Computed values

* Sr2IrAuC (space group P4/mmm, No. 123), B_C defect, 1 of 6 replaced: HSE03 DOS near EF (about ±0.4 eV) 0.303 states/eV per atom
* CTa2, (11-20)-oriented film, ≈8 Å thick, Ta → Cr substitution at the outermost Ta sites: DFT-PBEsol DOS near EF (about ±0.2 eV) 0.667 states/eV per atom, spin polarization ratio near the Fermi energy -0.29 %, maximum spin magnetic moment on a single atom 1.499 μB
* Al5P2AsSb2 (space group Imm2, No. 44): DFT-r2SCAN lattice parameter a 4.091 Å, lattice constant b 20.49 Å, c 5.787 Å, mass per unit volume 3.528 g cm⁻³, ⟨dNN⟩ 2.451 Å, average distance between P and its 4 nearest neighbours 2.413 Å
* MgZn2O3 (space group Amm2, No. 38), neutral Mg_Zn defect (site 4 of 4), 24-atom supercell, elemental reference states: MS-PBEl (remark: doubtful: it includes the strain energy of another functional's geometry) formation enthalpy -2.79 eV
* Mg3ZnSe4 (space group P-43m, No. 215), Sb_Se defect, 1 of 16 replaced: BLYP+D3(BJ) net μ_spin per cell 1 μB, maximum spin magnetic moment on a single atom 0.536 μB
* In3GaPSb3 (space group R3m, No. 160), neutral Ga_i defect, 32-atom supercell, elemental reference states: r²SCAN+SOC (remark: doubtful: it includes the strain energy of another functional's geometry) formation enthalpy 1.76 eV
* Cr3Si-type Mo3Al, Sn_Mo defect, 1 of 24 replaced: HSEsol DOS near EF (about ±0.4 eV) 0.376 states/eV per atom
* CdCN2 (space group R-3m, No. 166): r²SCANh calculated widest gap in the density of states around EF 3.508 eV, calculated occupied-unoccupied gap 3.508 eV